Calculated properties

freestanding ZrO₂ membrane with (100) faces and 8 cation layers, derived from the tetragonal P42/nmc polymorph, indices for (a, b, c) = (3.6, 3.6, 5.2) Å, 3 HF(ads) per 37 Å² on each side by r2SCAN on r2SCAN+rVV10 geometries (remark: not checked against measurements; it may have no barrier to the lower form; rough, as the bare film leaves this phase; only metastable) -> energy of adsorption on the initially bare film, per HF (negative when energetically favoured) -1.699 eV
substrate-free HfO₂ film with a thickness of 8 cation layers, cut parallel to the (011) plane of the polar Pca21 crystal, polar direction c, 3 O → 2 N exchanges at a density of 1 per 37 Å² on each side by LDA on r2SCAN+rVV10 geometries (remark: not checked against measurements; includes the effect of the field from its faces' net charge; rough, as the bare film leaves this phase) -> substitution energy relative to the bare film per 3 O replaced with 2 N, with NH₃ as reactant and H₂O as product (negative if favourable) 5.160 eV